Calculated properties

r²SCAN+rVV10 run on wurtzite ZnO(0001) thin film sandwiched between RuAl(110) electrodes under short-circuit conditions, 8 cation planes thick, CsCl-type RuAl strained to fit the film, abrupt single-domain model (remark: not checked against measurements) finished: lower principal misfit strain in the electrode fitted to the film (+ tensile, − compressive) = -6.2 %, electrode ε1 (higher principal value, matched to film, tensile +) = -4.3 %
r²SCAN+rVV10 run on tetragonal P4mm KNbO₃(001) slab between two Ir-terminated IrAl(001) contacts held at the same potential, 16 cation planes thick, ending in NbO2 below and KO above, CsCl-type IrAl strained to fit the film, abrupt single-domain model (remark: not checked against measurements) finished: lower principal misfit strain in the electrode fitted to the film (+ tensile, − compressive) = -6.1 %, electrode ε1 (higher principal value, matched to film, tensile +) = -6.1 %
r²SCAN+rVV10 run on shorted capacitor of tetragonal (P4mm) BaTiO3 (001) between Ru(0001) electrodes, 11 cation planes thick, ending in BaO, hcp Ru strained to fit the film, single domain (remark: not checked against measurements) finished: lower principal misfit strain in the electrode fitted to the film (+ tensile, − compressive) = -2.1 %, electrode ε1 (higher principal value, matched to film, tensile +) = 1.8 %
r²SCAN+rVV10 run on wurtzite Al₀.₈₆B₀.₁₄N(0001) film sandwiched between Ti-terminated TiN(111) electrodes under short-circuit conditions, 8 cation planes thick, ordered alloy with zigzag chains of the rarer cation, rock-salt TiN strained to fit the film, single domain (remark: not checked against measurements) finished: lower principal misfit strain in the electrode fitted to the film (+ tensile, − compressive) = 1.4 %, electrode ε1 (higher principal value, matched to film, tensile +) = 1.7 %
r²SCAN+rVV10 run on wurtzite Ga₀.₆₇Sc₀.₃₃N(0001) film sandwiched between C-terminated TiC(111) electrodes under short-circuit conditions, 8 cation planes thick, ordered alloy with zigzag chains of the rarer cation, rock-salt TiC strained to fit the film, single domain (remark: not checked against measurements) finished: lower principal misfit strain in the electrode fitted to the film (+ tensile, − compressive) = -6.3 %, electrode ε1 (higher principal value, matched to film, tensile +) = -6.3 %